With r2SCAN+rVV10, we obtain for MgCp2 adsorbed on bare θ-TaN(0001), ending in Ta (coverage 1.12 per nm², intact) (remark: this method missed its lab check; partly dissociated, with a bond stretched by over 18%; the surface is metastable, as it has a lower form; at best metastable, as a reacted form is lower in r2SCAN+rVV10) an adsorption energy (negative if bound) of -5.10 eV.
Calculations on an O atom (bonded to 1 In and 2 Ga; 2.84 Å from the defect) at an O vacancy holding one H (charge -1; as H on metal; the missing O was bonded to 3 In and 1 Ga; nearest metals Ga at 1.7 Å, In at 2.0 Å, In at 2.4 Å, In at 2.7 Å and In at 2.9 Å) in amorphous In-Ga-O with In:Ga = 1:1 with HSE06 on r2SCAN geometries (remark: such values missed their lab check; a learned potential made the glass; the structure isn't a minimum in HSE06; it may ionize in a larger cell; metals trap two of the electrons, and in HSE06 such forms are almost never as stable as charge +1) yield a quadrupole coupling C_Q of ¹⁷O of 4.41 MHz.
Calculations on the ligand substitution [Mn(H₂O)₆]³⁺ + SO₄²⁻ → [Mn(SO₄)(H₂O)₅]⁺ + H₂O in water (ligand, in any protonation state: sulfate) with PBE0-D3(BJ)/SMD//B3LYP-D4 with no outer waters (remark: the same calculation in ωB97M-V/SMD missed its lab check; the method's mean absolute error on like measurements is 10.0 log units) yield a log10 of the binding constant at 25 °C of 24.3.
With r2SCAN+rVV10, we obtain for the etch step *Al + *OH + HBr(g) → *Al-Br + H2O(g) (HBr turning OH into H2O; once the site has reacted with 1 HBr) on clean a-Al₂O₃ surface (at a site with one Al that starts bonded to O at 1.78, O at 1.78, O at 1.86, O at 1.89 and O at 1.90 Å, 1.11 nm² cell) (remark: one patch of a glass that a learned potential made) a computed gap of the thin slab with its surface states (before the step) of 4.04 eV, a computed gap of the thin slab with its surface states (at the transition state) of 4.07 eV and a computed gap of the thin slab with its surface states (after the step, with any gaseous product gone) of 4.07 eV.
Calculations on 180° domain wall on (010) in ferroelectric orthorhombic Pca2_1 HfO₂ with Si substituted for Hf at the wall (with the tetragonal pattern reversed and the polar layers in register, which is locally Pbca, at -2% biaxial strain across the polar axis, charge 0, defect at (0, 0, 0) of the non-polar parent's cell, one defect per 52 Å² of wall, wall moving with oxygen crossing the cation plane) with r2SCAN on r2SCAN+rVV10 geometries (remark: not checked against measurements) yield a barrier for the same area of wall without the defect of 0.758 eV.
Calculations on a Ga atom (bonded to 4 O; 3.88 Å from the defect) at an O vacancy (charge +2; the missing O was bonded to 1 In, 1 Ga and 1 Zn; nearest metals In at 2.2 Å, Ga at 2.5 Å, Zn at 2.7 Å, Zn at 2.7 Å and In at 3.5 Å) in In-Ga-Zn oxide (amorphous, 3:2:1 metal atomic ratio) with HSE06 on r2SCAN geometries (remark: such values missed their lab check; a learned potential made the glass) yield a quadrupole coupling C_Q of ⁷¹Ga of -11.6 MHz.
Calculations on an O atom (bonded to 3 Zn at 1.97 to 2.00 Å and 1 In at 2.27 Å; 4.6 Å from the defect's centre; 3.3 Å into the amorphous InGaZn4O7 from the interface) at an O vacancy with added N (charge +1; 0.2 Å into the amorphous HfO2 from the interface) in a stack of all-amorphous HfO₂-on-InGaZn₄O₇ stack with PBEsol ΔSCF on HSE06 geometries (remark: atoms' shifts narrowly missed their lab check; one small model of the interface) yield a core-level O 1s binding-energy shift (relative to the mean line inside the amorphous InGaZn4O7 without the defect) of -0.11 eV, an initial-state part of the O 1s shift (relative to the mean line inside the amorphous InGaZn4O7 without the defect) of 0.00 eV and a final-state (screening) part of the O 1s shift (relative to the mean line inside the amorphous InGaZn4O7 without the defect) of -0.11 eV.
With HSE06-D3(BJ)//r2SCAN+rVV10, we obtain for the reaction AsH2C(CH3)3(g) + Cl* → AsHC(CH3)3* + HCl(g) (exchange with a surface group; the molecule's H atom bonds to the surface group's Cl atom, and the rest of the molecule stays on the surface) at a surface In atom on otherwise clean InP(110) (a neighbouring P bears H, 1.47 nm² cell) (remark: not checked against measurements) an adsorption energy before reaction (negative if bound) of -1.25 eV and a reaction energy (from the separated reactants to the separated products) of 0.53 eV.
With ωB97M-V/SMD//B3LYP-D4 with no outer waters, we obtain for [Rh(C₂H₇NO)(H₂O)₄]3+ in water (octahedral, singlet, ligand bound by 1 alcohol OH and 1 amine N, protonated at coordinated alcohol O; ligand, in any protonation state: ethanolamine) (remark: a structure keeps a stray imaginary mode) a HOMO energy of -11.592 eV, a LUMO energy (may be a diffuse state) of -0.643 eV, a continuum solvation energy of -1885.8 kJ/mol and a dipole moment (about the center of mass) of 4.22 D.
Calculations on the reaction O-Sb(OEt)2* + Te(SiMe3)2 → O-Sb(OEt)(Te(SiMe3))* + SiMe3(OEt) (ligand swap with a co-reactant; following O-H* + Sb(OEt)3 → O-Sb(OEt)2* + EtOH; the grafted Sb is bonded to one O of the surface) on α-cristobalite SiO₂(101) surface with a single-silanol density of 4.9 nm⁻² (1.63 nm² cell) with r2SCAN+rVV10 yield a length of the new Sb-Te bond in the product of 2.76 Å.
With PBEsol, we obtain for the band of the Si-Cl stretch of Cl bonded to Si (one mode per cell) at the reacting site before the step Cl* + H* → HCl(g) (at neighbouring atoms of two dimers in one row (Si-Cl and C-H)) on otherwise clean Si(001)-2×1 (2.4 nm² cell) a harmonic wavenumber of 494 cm-1.
Calculations on the complex formed by vanadium on the Si site and Mg on the Si site in 4H-silicon carbide (4H polytype, charge -1, on the Si site with 4 C at 1.88 to 1.89 Å and the Si site with 4 C at 1.89 to 1.90 Å, atom: C with 1 V at 1.82 Å, 2 Si at 1.86 Å and 1 Mg at 2.14 Å, 1.8 Å from the defect) with r2SCAN ΔSCF (remark: such values missed their lab check) yield a core-level C 1s binding-energy shift (relative to the same site in the perfect crystal) of -0.93 eV, a core-level C 1s binding-energy shift (relative to the mean over C's sites in the perfect crystal) of -0.96 eV, an initial-state part of the C 1s shift (relative to the same site in the perfect crystal) of -0.56 eV and a final-state (screening) part of the C 1s shift (relative to the same site in the perfect crystal) of -0.37 eV.
Calculations on a C atom (bonded to H, 2 C and Co; one of 4 alike) of intact adsorbed CoCp2 on pristine RuAl(110) (coverage 1.00 per nm²) with PBEsol ΔSCF on r2SCAN+rVV10 geometries (remark: not checked against measurements; partly dissociated, with a bond stretched by over 18%; may be in another magnetic state; at best metastable, as a reacted form is lower) yield a core-level C 1s binding-energy shift (relative to C bonded to 4 H in gaseous CH4, after adding the adsorbate-free surface's work function) of -1.99 eV.
Calculations on bond scission in CH₃CH* yielding CH₂CH* + H* on Si-terminated HfSi(210) (axes chosen so that b < c < a) with optB88-vdW//rev-vdW-DF2 (remark: the same calculation in rev-vdW-DF2 missed its lab check) yield an activation barrier from the adsorbed reactant of 0.82 eV.
With r²SCAN, we obtain for a Ga atom (with a share of the trapped electrons; neighbours O at 1.84, 1.84 and 1.99 Å; nearest metal In at 2.54 Å; 4.52 Å from the defect) at interstitial H (charge -1; as a hydroxyl; nearest metals Ga at 2.5 Å, In at 2.7 Å, Ga at 3.1 Å, In at 3.2 Å and Ga at 3.2 Å) in amorphous In-Ga-O with In:Ga = 1:2 (remark: not checked against measurements; a learned potential made the glass; the structure isn't a minimum in HSE06; metals trap two of the electrons, and in HSE06 such forms are almost never as stable as charge +1; includes a lasting rearrangement of the glass; without the cell's charged background, about 0.2 eV higher per unit of positive charge; with the core hole its sign may differ) an initial-state Ga 1s binding-energy shift (relative to its element's mean in the defect-free film) of 0.00 eV and an initial-state Ga 1s binding-energy shift (relative to the same atom without the defect) of 0.12 eV.
Calculations on a single Au atom inserted into an amorphous SiN:H network with 20 at.% H (charge +3, mean over cells' lowest sites) with r²SCAN (remark: the glass is a bond-switching model; the guest binds to a flaw of the glass in some cells) yield a Bader charge of Au of 0.20 e and a net spin moment of 0.0 μB.
With HSE06 on r2SCAN geometries, we obtain for bulk ZnSe (F-43m) in which In substitutes for 6.25% of the Zn (N_In = 1.4×10²¹ cm⁻³) (periodic array of neutral dopants, at the undoped r2SCAN lattice, no spin-orbit coupling) (remark: not checked against measurements; its carriers are neither clearly free nor bound) a shift of the valence band edge on doping (aligned at the host's cores) of 0.003 eV, a spectral weight kept by the valence band edge of 97 % and a share of the valence band edge on In of 0.8 %.
Calculations on the gas-phase formation of TiH₂I₂ and HI from TiHI₃ and H₂ by protonolysis with ωB97M-V//ωB97X-D3(BJ) (remark: this method missed its lab check on transition metals' reaction enthalpies) yield a reaction enthalpy at 298 K of 164.2 kJ/mol, a Gibbs energy of reaction at 100 °C and 1 bar of 149.9 kJ/mol, a Gibbs energy of reaction at 200 °C and 1 bar of 145.5 kJ/mol, a Gibbs energy of reaction at 300 °C and 1 bar of 141.2 kJ/mol and a Gibbs energy of reaction at 400 °C and 1 bar of 136.8 kJ/mol.
Calculations on the post-reactive complex in the gas-phase reaction of RhF₅I with HI to give RhF₄I₂ and HF (doublet) with r2SCAN-D4//ωB97X-D3(BJ) (remark: not checked against measurements; spin-contaminated; a ground state's spin is unsure) yield an enthalpy at 298 K relative to the separated reactants of -185.8 kJ/mol.
With ωB97M-V/SMD//B3LYP-D4 with no outer waters, we obtain for aqueous [Cu(C3H4N2)2(OH)(H2O)2]⁺ (square pyramidal, doublet, ligand bound by 2 ring N, protonated at ring N ×2; ligand, in any protonation state: pyrazole) an intrinsic atomic orbital charge on Cu of 1.37 e, a mean intrinsic atomic orbital charge per pyrazole ligand of 0.12 e, a mean intrinsic atomic orbital charge per water ligand of 0.07 e, an intrinsic atomic orbital charge on the hydroxide ligand of -0.75 e, an intrinsic atomic orbital charge on the most positive H of 0.434 e and a spin population on Cu of 0.71.
Calculations on the reaction Sn* + 4 F* + 4 HCOOH(g) → Sn vacancy + Sn(HCOO)4(g) + 4 HF(g) at a top Sn atom (originally bonded to 5 O and 1 F) on fluorinated (110)-oriented rutile SnO₂ with a surface fluorine concentration of 9.3 atoms nm⁻² (1.29 nm² cell) with RPBE//r2SCAN+rVV10 (remark: r2SCAN+rVV10 missed its lab check on which materials etch; sensitive to the slab's thickness) yield an overall reaction energy per atom removed of 3.05 eV.
Calculations on Wᵢ in zinc-blende Si₀.₅Ge₀.₅ (an ordered alloy, charge +1, spin 1/2, about C3v symmetry, nucleus: Si with 4 Ge at 2.40 to 2.43 Å and 1 W at 2.52 Å, 2.52 Å from the atom with the most spin) with r2SCAN on HSE06 geometries (remark: sensitive to the k-mesh) yield a net spin on the atom (in its Voronoi cell) of 0.009 electrons.
With r2SCAN+rVV10, we obtain for the band of the skeletal bend at CH bonded to two C and Ru (mixed with the bend of CH bonded to two C and Ru; skeletal bend at Ru bonded to four Al and five C; the higher in wavenumber of 2 such; 2 modes per cell) at the reacting site after the step RuCp2 → Ru(C5H5)* + C5H5* on bare Al(111) surface (1.1 nm² cell) (remark: not checked against measurements; the product may have lower forms) an infrared intensity (per cell, field normal to the surface) of 0.0 km/mol.
Calculations on polar Pca2₁ HfO₂ containing Gd on 12.5% of cation sites together with compensating O-site vacancies on 3.12% of O sites ((001) film at -2% biaxial strain, one quasi-random Hf28Gd4O62 cell, uniform polarization reversal with oxygen crossing the cation planes, through Pbcm) with PBEsol (remark: the same calculation in r2SCAN+rVV10 missed its lab check; real films switch at far lower fields) yield an intrinsic coercive field from the path's steepest slope (forward) of 21.7 MV/cm and an intrinsic coercive field from the path's steepest slope (backward) of 16.4 MV/cm.
With r2SCAN+rVV10, we obtain for a free-standing (001) slab of monoclinic (P21/c) Hf₀.₅Zr₀.₅O₂ with 6 cation layers (Hf and Zr in alternate planes, 2×1 cell, bare, doped with 2 Dy for Hf and 1 O vacancy per 53 Å² cell, dopants in the middle layers) (remark: not checked against measurements; the k-mesh can miss a band edge; 4f levels left out) an ionisation energy (face with the higher vacuum level before doping) of 7.20 eV, an ionisation energy (face with the lower vacuum level before doping) of 7.36 eV, an electron affinity (face with the higher vacuum level before doping) of 3.93 eV, an electron affinity (face with the lower vacuum level before doping) of 4.08 eV and a computed band gap (counting any surface states) of 3.27 eV.
Calculations on the reaction CH2CHCHCH2* → CH2CHCHCH* + H* on Al-terminated Ni2Al3(10-11) with r2SCAN+rVV10//rev-vdW-DF2 (remark: the same calculation in rev-vdW-DF2 missed its lab check) yield an activation barrier from the adsorbed reactant of 2.02 eV and an energy of the transition state relative to the gas-phase reactant of -0.76 eV.
Calculations on a Ga atom (bonded to 5 O; 2.43 Å from the defect) at an O vacancy holding one H (charge +1; as H on metal; the missing O was bonded to 3 Ga; nearest metals Ga at 1.8 Å, Ga at 2.1 Å, Ga at 2.4 Å, Ga at 3.2 Å and Ga at 3.5 Å) in Ga₂O₃ in the amorphous state with r²SCAN (remark: not checked against measurements; a learned potential made the glass; without the cell's charged background, about 0.2 eV higher per unit of positive charge; with the core hole its sign may differ) yield an initial-state Ga 1s binding-energy shift (relative to its element's mean in the defect-free film) of 0.62 eV and an initial-state Ga 1s binding-energy shift (relative to the same atom without the defect) of 0.20 eV.
With r2SCAN-D4//ωB97X-D3(BJ), we obtain for the product complex of the gas-phase silylation Ni(Me-amd)2 + Si2H6 → Ni(Me-amd)(SiH3) + SiH3N(C(CH3)(NCH3))(CH3) (singlet; Me-amd: N,N'-dimethylacetamidinate) (remark: not checked against measurements) an enthalpy at 298 K relative to the separated reactants of -95.5 kJ/mol.
With ωB97M-V/SMD//B3LYP-D4, we obtain for the aqueous reaction between the OH⁻ anion and SiH(OH)₂-H that breaks the Si–H bond (3 further explicit waters, etchant at 1 mol/L, associative path) (remark: this method missed its lab check; the change with temperature is unreliable) a Gibbs energy barrier at 80 °C (largest rise from the reactants or any minimum reached first) of 50.2 kJ/mol and a log10 of the Eyring rate per bond in s⁻¹ (80 °C, 1 mol/L of etchant) of 5.4.
With r2SCAN+rVV10, we obtain for the reaction Y-O + NH3 → Y-NH2 + H-O of one molecule with one Y-O bond in Y₂O₃ in the amorphous state (at one 2.16 Å bond picked as typical, with the attacked Y bonded to 6 O, and the leaving O to 4 Y at angles of 87°, 100° and 105° to the bond, in the product) (remark: a learned potential made the glass; other bonds change too; the attacked bond doesn't fully break) a distance from the attacked Y to the leaving O of 2.43 Å, a distance from the attacked Y to the molecule's N of 2.39 Å, a distance from the molecule's N to the transferred H of 3.38 Å and a distance from the leaving O to the transferred H of 0.98 Å.
Calculations on Mn on Ga's site next to interstitial N in wurtzite GaN (space group P63mc) (charge +1, spin 2, about Cs symmetry, nucleus: N with 1 N at 1.27 Å, 1 Mn at 1.83 Å and 1 Ga at 1.89 Å, part of the defect, 1.83 Å from the atom with the most spin) with HSE06 (remark: a state with opposed spins is lower; not HSE06's ground state) yield a net p spin on the atom (in its PAW sphere) of 0.213 electrons.
Calculations on Ta_Ga in cubic gallium arsenide (in its lowest form at each charge) with HSE06 yield a transition level above the valence band top at a hydrostatic volume change of -1.5% (+2/+1) of 0.139 eV, a transition level above the valence band top at a hydrostatic volume change of +1.5% (+2/+1) of 0.179 eV, a transition level above the valence band top at -2% biaxial strain in the (001) plane in the most favourable orientation (+2/+1) of 0.007 eV, a transition level above the valence band top at +2% biaxial strain in the (001) plane in the most favourable orientation (+2/+1) of 0.021 eV, a transition level above the valence band top at -1% strain under uniaxial stress along [110] in the most favourable orientation (+2/+1) of 0.082 eV and a transition level above the valence band top at +1% strain under uniaxial stress along [110] in the most favourable orientation (+2/+1) of 0.128 eV.